DFT results

RPBE + Boltzmann transport with electron-phonon scattering predicts that ordered Mg$_{0.5}$Cd$_{0.5}$ [Pmma] (cell setting with b < a < c) (remark: the same calculation in r2SCAN missed its lab check; may not be converged) has a phonon-limited resistivity at 295 K (along a) of 6.61 μΩ cm, a phonon-limited resistivity at 295 K (along b) of 6.06 μΩ cm, a phonon-limited resistivity at 295 K (along c) of 8.42 μΩ cm, a phonon-limited resistivity at 295 K (from the conductivity's mean over directions) of 6.90 μΩ cm and an electron mean free path at 295 K, as ρλ over the phonon-limited resistivity of 16.3 nm.

RPBE + Boltzmann transport gives Mn5Si3-type Si$_3$Ti$_5$ (remark: the same calculation in r2SCAN missed its lab check) a phonon-limited resistivity at 295 K (along a) of 65.2 μΩ cm, a phonon-limited resistivity at 295 K (along c) of 33.2 μΩ cm and a phonon-limited resistivity at 295 K (averaged over directions) of 49.3 μΩ cm.

PBEsol + Boltzmann transport predicts that InPd$_3$ [Pm$\bar{3}$m] (remark: the same calculation in r2SCAN missed its lab check) has a phonon-limited resistivity at 295 K of 10.4 μΩ cm, a phonon-limited resistivity at 373 K of 13.3 μΩ cm and a phonon-limited resistivity at 673 K of 24.1 μΩ cm.

PBEsol + Boltzmann transport gives LuPdAl [P-62m] (remark: the same calculation in r2SCAN missed its lab check; the lattice has imaginary phonons at 295 K in one or more functionals) a phonon-limited resistivity at 295 K (along a) of 38.3 μΩ cm, a phonon-limited resistivity at 295 K (along c) of 16.8 μΩ cm and a phonon-limited resistivity at 295 K (averaged over directions) of 26.8 μΩ cm.

PBEsol + Boltzmann transport predicts that fluorite-type Al$_2$Pt (remark: the same calculation in r2SCAN missed its lab check) has a phonon-limited resistivity at 295 K of 6.58 μΩ cm, a phonon-limited resistivity at 373 K of 8.55 μΩ cm and a phonon-limited resistivity at 673 K of 15.9 μΩ cm.

RPBE + Boltzmann transport with electron-phonon scattering gives B2 RuZr (remark: the same calculation in r2SCAN missed its lab check) a phonon-limited resistivity at 295 K of 6.91 μΩ cm and an electron mean free path at 295 K, as ρλ over the phonon-limited resistivity of 25.9 nm.

PBEsol + Boltzmann transport with electron-phonon scattering predicts that HgTl [Pm$\bar{3}$m] (remark: the same calculation in r2SCAN missed its lab check; the phonons aren't converged) has a phonon-limited resistivity at 295 K of 33.9 μΩ cm and an electron mean free path at 295 K, as ρλ over the phonon-limited resistivity of 2.48 nm.

PBEsol + Boltzmann transport predicts that NiSbZn [F$\bar{4}$3m] (remark: the same calculation in r2SCAN missed its lab check) has a phonon-limited resistivity at 295 K of 7.63 μΩ cm, a phonon-limited resistivity at 373 K of 9.80 μΩ cm and a phonon-limited resistivity at 673 K of 18.0 μΩ cm.